With HSE06, we obtain for Ca2LaTaO6 (#148) a calculated smallest direct gap of 5.537 eV.